When the Ga(Sn) defect in monoclinic TaSnS₃Se (Pm, monoclinic) (site fraction 1/4) is calculated with r²SCAN+D3(BJ), the a is 5.929 Å, the lattice parameter b is 3.539 Å, the length of lattice vector c is 6.470 Å, the average bond length at the dopant site (6 nearest neighbors) is 2.557 Å and the lattice volume change on a per-atom basis is -1.788 %.

When orthorhombic ordered AlP₀.₄As₀.₆ (100) (Imm2, orthorhombic) (film thickness 4.0 Å) is calculated with HSE06@PBE, the ionization potential (IP) is 6.2 eV.

We ran DFT-r2SCAN on a two-dimensional crystal of SnPtSe₂S₂ and found that its formation energy is -0.5 eV per atom.

When rhombohedral ordered ZnSn₀.₅Ge₀.₅O₃ (R3, rhombohedral) is calculated with DFT-PBEsol, the calculated largest eigenvalue gap in the neighborhood of the Fermi level is 1.112 eV and the calculated E_LUMO − E_HOMO is 1.112 eV.